Task: estimate the r2SCAN on r2SCAN+rVV10 geometries result for a substrate-free Hf₀.₅Zr₀.₅O₂ film 5 cation layers thick, cut parallel to the (101) plane of the tetragonal P42/nmc crystal (indexed with a = 3.6 Å, b = 3.6 Å, c = 5.2 Å, alternating Hf/Zr layers, coverage of 4 H₂O per 45 Å² surface cell on each side) (remark: the same calculation in r2SCAN+rVV10 missed its lab check; the bare film is only metastable; it may have no barrier to the lower form; only metastable).
Answer: integral adsorption energy per H₂O, starting from the uncovered film (negative for exothermic uptake) -1.124 eV

Q: What does r2SCAN+rVV10 give for a free-standing (111) film of 5 cation layers cut from non-polar orthorhombic (Pbcn) HfO2 (indexed on a 4.9 × 5.7 × 5.2 Å cell, with 2 × (O replaced by NH) on each face per 48 Å² cell) (remark: not checked against measurements; the bare film is only metastable; it may have no barrier to the lower form; only metastable)?
A: The E_sub per O replaced by NH (referenced to the clean slab, NH₃ consumed, H₂O formed, negative if favored) is 1.079 eV.

Q: What does PBEsol on r2SCAN+rVV10 geometries give for a free-standing (001) film of 6 cation layers cut from polar orthorhombic (Pca21) ZrO2 (polar axis c, at +1.5% biaxial strain, with 1 × (OH⁻ added on the positive face and H⁺ added on the negative face) per 27 Å² cell) (remark: not checked against measurements; rough, as the bare film leaves this phase)?
A: The reaction energy relative to the bare film per pair of charges added to the surfaces, with uptake of H₂O (negative if favorable) is -0.830 eV.